DFT results

According to rev-vdW-DF2, SiHCl2_ad on the NiSi(111) facet terminated by both Ni and Si in the presence of 7.8 preadsorbed nickel atoms per nm² (slab area 1.16 × 10⁻¹⁴ cm² per cell) (remark: an adsorbed state may be short-lived) has a shortest Cl-Ni distance (adsorbate Cl, surface Ni) of 2.34 angstrom, a shortest Si-Ni distance (adsorbate Si, surface Ni) of 2.20 angstrom, a largest Cl-Si bond length inside the adsorbate of 2.22 angstrom and an intramolecular Si–H bond length of the adsorbed species of 1.49 angstrom.